non-crystalline Si3N4 with 4.3 surface NH2 and 4.3 surface NH per square nanometer, reaction [C5HF6O2]* + Hf(NMe2)4 → NMe2* + [C5HF6O2]Hf(NMe2)3 (Hf(NMe2)4 = tetrakis(dimethylamido)hafnium) at a full inhibitor layer of hexafluoroacetylacetone (enol) (bound by Hhfac + NH2* → C5HO2F6* + NH3; 1.7 per nm²), less one molecule per cell,, at a gas pressure of 10 Pa, in a 1.16 nm² simulation cell by transition-state theory on optB88-vdW//r2SCAN+rVV10 (remark: not checked against measurements; from a constrained structure, not a true saddle; its edge-sharing tetrahedra may be unusually reactive; one patch of a glass that a learned potential made; the slab has a lower form; with estimated vibrations) => log10 of the rate constant of the reaction from the adsorbed state in s⁻¹ (250 °C) -13.7
methylated amorphous SiO2 with 2.8 Si-CH3/nm² and 1.4 OH/nm² (model of SiOCH), reaction [C5H7O2]* + MoO2Cl2 → Cl* + [C5H7O2]MoO2Cl* at a full inhibitor layer of acetylacetone (enol) (bound by Hacac + OH* → C5H7O2* + H2O; 0.7 per nm²), at a gas pressure of 10 Pa, in a 1.45 nm² simulation cell by transition-state theory on ωB97M-V//r2SCAN+rVV10 (remark: not checked against measurements; from a constrained structure, not a true saddle; one patch of a glass that a learned potential made; the slab may have a lower form; with estimated vibrations) => log10 of the rate constant of the reaction from the adsorbed state in s⁻¹ (400 °C) -3.0
amorphous HfO2 with 6.7 OH/nm², reaction [C5H9O2]* + Hf(NMe2)4 → NMe2* + [C5H9O2]Hf(NMe2)3* (Hf(NMe2)4 = tetrakis(dimethylamido)hafnium) at a full inhibitor layer of pivalic acid (bound by tBuCOOH + OH* → C5H9O2* + H2O; 3.3 per nm²), less one molecule per cell,, at a gas pressure of 10 Pa, in a 1.19 nm² simulation cell by transition-state theory on HSE06-D3(BJ)//r2SCAN+rVV10 (remark: not checked against measurements; from a constrained structure, not a true saddle; one patch of a glass that a learned potential made; with estimated vibrations) => log10 of the rate constant of the reaction from the adsorbed state in s⁻¹ (250 °C) -1.1
amorphous Al2O3 with 7.2 OH per nm², reaction Mo(CO)6 → Mo(CO)5* + CO at a full inhibitor layer of methanethiol (bound by MeSH + OH* → CH3S* + H2O; 4.5 per nm²), 1.11 nm² cell, gas at 10 Pa by transition-state theory on HSE06-D3(BJ)//r2SCAN+rVV10 (remark: not checked against measurements; from a constrained structure, not a true saddle; one patch of a glass that a learned potential made; the slab has a lower form; with estimated vibrations) => log10 of the rate constant of the reaction from the adsorbed state in s⁻¹ (250 °C) -15.5
clean TiN(100), reaction [C6H6N]* + Ru(tmm)(CO)3 → [C6H6N]Ru(tmm)(CO)2* + CO (Ru(tmm)(CO)3 = tricarbonyl(trimethylenemethane)ruthenium) at a full inhibitor layer of aniline (bound by aniline → C6H6N* + ½ H2; 4.5 per nm²), at a gas pressure of 10 Pa, in a 1.78 nm² simulation cell by transition-state theory on optB88-vdW//r2SCAN+rVV10 (remark: not checked against measurements; from a constrained structure, not a true saddle; its electronic state is in doubt; with estimated vibrations) => log10 of the rate constant of the reaction from the adsorbed state in s⁻¹ (250 °C) -43.8
clean (111) facet of Cu, reaction HexSH → SH* + C6H13* (HexSH = hexanethiol), at a gas pressure of 10 Pa, in a 0.88 nm² simulation cell by transition-state theory on optB88-vdW//r2SCAN+rVV10 (remark: r2SCAN+rVV10 missed its lab check on sticking probabilities; crowded by its periodic images; with estimated vibrations) => log10 of the rate constant of the reaction from the adsorbed state in s⁻¹ (250 °C) 3.8
clean (110) facet of W, reaction [C2H5O]* + Ru(tmm)(CO)3 → [C2H5O]Ru(tmm)(CO)2* + CO (Ru(tmm)(CO)3 = tricarbonyl(trimethylenemethane)ruthenium) at a full inhibitor layer of ethanol (bound by EtOH → C2H5O* + ½ H2; 6.7 per nm²), less one molecule per cell,, at a gas pressure of 10 Pa, in a 1.48 nm² simulation cell by transition-state theory on optB88-vdW//r2SCAN+rVV10 (remark: not checked against measurements; from a constrained structure, not a true saddle; the reference layer relaxed to a lower form; with estimated vibrations) => log10 of the rate constant of the reaction from the adsorbed state in s⁻¹ (250 °C) -29.5
bare Ru(0001), reaction Hf(NMe2)4 → Hf(NMe2)3* + NMe2* (Hf(NMe2)4 = tetrakis(dimethylamido)hafnium) at a full inhibitor layer of iodoethane (bound by EtI → C2H4* + I* + ½ H2; 2.5 per nm²), 1.57 nm² cell, gas at 10 Pa by transition-state theory on rev-vdW-DF2//r2SCAN+rVV10 (remark: not checked against measurements; from a constrained structure, not a true saddle; the inhibitors move aside, over an unknown barrier; with estimated vibrations) => log10 of the rate constant of the reaction from the adsorbed state in s⁻¹ (250 °C) -10.2
clean (110) facet of Mo, reaction [C4H9S]* + SiH2(NEt2)2 → NEt2* + [C4H9S]SiH2(NEt2) (SiH2(NEt2)2 = bis(diethylamino)silane) at a full inhibitor layer of butanethiol (bound by BuSH → C4H9S* + ½ H2; 5.9 per nm²), at a gas pressure of 10 Pa, in a 1.54 nm² simulation cell by transition-state theory on optB88-vdW//r2SCAN+rVV10 (remark: not checked against measurements; a structure isn't fully relaxed; from a constrained structure, not a true saddle; with estimated vibrations) => log10 of the rate constant of the reaction from the adsorbed state in s⁻¹ (250 °C) -59.2
amorphous TiO2 with 4.1 OH/nm², reaction O-[C4H12NSi]* + Hf(NMe2)4 → O-Hf(NMe2)3* + [C4H12NSi]NMe2* (Hf(NMe2)4 = tetrakis(dimethylamido)hafnium) at a full inhibitor layer of bis(dimethylamino)dimethylsilane (bound by SiMe2(NMe2)2 + H* → SiC4H12N* + C2H7N; 2.0 per nm²), at a gas pressure of 10 Pa, in a 1.46 nm² simulation cell by transition-state theory on optB88-vdW//r2SCAN+rVV10 (remark: not checked against measurements; from a constrained structure, not a true saddle; one patch of a glass that a learned potential made; the true top may be higher; with estimated vibrations) => log10 of the rate constant of the reaction from the adsorbed state in s⁻¹ (250 °C) -1.3
amorphous Si2N2O with 1.7 NH2, 3.4 OH and 3.4 NH per nm², reaction N-H* + SiH4 → N-SiH3* + H2, 1.18 nm² cell, gas at 10 Pa by transition-state theory on optB88-vdW//r2SCAN+rVV10 (remark: r2SCAN+rVV10 missed its lab check on sticking probabilities; its edge-sharing tetrahedra may be unusually reactive; one patch of a glass that a learned potential made; the slab has a lower form; with estimated vibrations) => log10 of the rate constant of the reaction from the adsorbed state in s⁻¹ (250 °C) -3.0
Cu2O(100) with 5.6 bridging OH/nm² (model of native copper oxide), reaction Hf(NMe2)4 → Hf(NMe2)3* + NMe2* (Hf(NMe2)4 = tetrakis(dimethylamido)hafnium) at a full inhibitor layer of ethanol (bound by EtOH + OH* → C2H5O* + H2O; 5.6 per nm²), less one molecule per cell,, at a gas pressure of 10 Pa, in a 1.43 nm² simulation cell by transition-state theory on HSE06-D3(BJ)//r2SCAN+rVV10 (remark: not checked against measurements; an unconfirmed saddle; with estimated vibrations) => log10 of the rate constant of the reaction from the adsorbed state in s⁻¹ (250 °C) -13.3